Simulation summary

crystal	system	theory	remark	result
layered hexagonal (held flat) ZnO with Ca on 8.33% of the cation sites	clamped to the wurtzite phase's (0001) plane at +2% biaxial strain, one quasi-random Zn44Ca4O48 cell	DFT-LDA	not checked against measurements	a 3.295 Å; c 4.666 Å
vacancy-compensated In-doped zinc-blende ZnO (In on 8.33% and vacancies on 4.17% of cation sites)	fully relaxed, single Zn42In4O48 SQS	r2SCAN+rVV10	not checked against measurements	a 4.554 Å